[GGA-PBEsol] trigonal CoGe2In3Sc3 (P31m): density of states N(E) averaged over approximately EF ± 0.4 eV = 0.456 states/eV per atom
[r2SCAN+D3(BJ)] Sc5Ir3 (P63/mcm), neutral H interstitial, 32-atom cell: density of states N(E) averaged over approximately EF ± 0.4 eV = 0.713 states/eV per atom
[HSE06] rhombohedral Al2C3Ti4W (R3m), neutral W_Ti (site 3 of 4), 40-atom cell: density of states N(E) averaged over approximately EF ± 0.4 eV = 0.300 states/eV per atom
[LDA] triclinic S2Se2SiSn (P-1): density of states N(E) averaged over approximately EF ± 0.4 eV = 0.134 states/eV per atom